Calculated properties

Compound  System  Functional  Remark  Integrated spin density summed over all As sites [electrons]  Integrated spin density summed over all Ga sites [electrons]  Integrated spin density summed over all N sites [electrons]  Integrated spin density summed over all O sites [electrons]
ZB gallium arsenide  oxygen–nitrogen defect pair (O<sub>As</sub>–N<sub>As</sub>), charge state 0, total spin 1/2, point group approx. Cs  r2SCAN on HSE06 geometries  this charge is never the stable one  0.29  0.57  0.09  0.06